Calculated properties

With r2SCAN, we obtain for Ag1 La1 O3 in Pm-3m a density of 7.313 g/cc, a mean NN distance of 2.198 Å, an a-axis lattice constant of 4.060 Å and a mean distance between the silver site and the 6 closest atoms of 2.030 Å.
With rev-vdW-DF2, we obtain for Nb1 Se8 Ti3 in P-3m1 a density of 5.600 g/cc, a mean NN distance of 2.568 Å, an a-axis lattice constant of 3.508 Å, a cell parameter along the c axis of 24.17 Å and a mean distance between the niobium site and the 6 closest atoms of 2.616 Å.
With r2SCAN, we obtain for MgHfNi4 in F-43m (-3.6% biaxial strain in the (001) plane) a density of 9.685 g/cc, a mean NN distance of 2.436 Å, a minimum first-shell distance around Mg of 2.723 Å, a longest center-to-vertex distance in the Mg coordination polyhedron of 2.903 Å and a strain perpendicular to the (001) plane of 4.059 %.
Calculations on Nb2 Ni1 Ta1 W4 in C2/m with r2SCAN yield a density of 14.99 g/cc, a mean NN distance of 2.747 Å, an a-axis lattice constant of 5.512 Å, a b lattice parameter of 9.022 Å, a cell parameter along the c axis of 5.497 Å and a cell angle beta (conventional cell) of 109.8 degrees.
Calculations on Ni4 Ru1 Si5 in Cmmm with PBEsol yield a density of 6.975 g/cc, a mean NN distance of 2.417 Å, an a-axis lattice constant of 3.988 Å, a b lattice parameter of 19.77 Å, a cell parameter along the c axis of 2.876 Å and a mean distance between the nickel site and the 14 closest atoms of 2.608 Å.
With HSE06, we obtain for Ag1 As2 Au1 K2 Rb2 in Pm a density of 4.571 g/cc, a mean NN distance of 3.002 Å, an a-axis lattice constant of 6.489 Å, a b lattice parameter of 12.57 Å, a cell parameter along the c axis of 6.494 Å and a cell angle beta (conventional cell) of 105.1 degrees.
Calculations on Ir5 Pd2 Rh1 Zr8 in Cm with PBEsol yield a density of 11.55 g/cc, a mean NN distance of 2.674 Å, an a-axis lattice constant of 10.76 Å, a b lattice parameter of 8.806 Å, a cell parameter along the c axis of 8.122 Å and a cell angle beta (conventional cell) of 131.4 degrees.
In the lab, S1 Ta1 (phase not stated) shows a density of 9.2 g/cm³. Calculations on S1 Ta1 in P63/mmc with r2SCAN yield a density of 11.53 g/cc, a mean NN distance of 2.516 Å, an a-axis lattice constant of 3.251 Å, a cell parameter along the c axis of 6.699 Å and a mean distance between the tantalum site and the 6 closest atoms of 2.516 Å.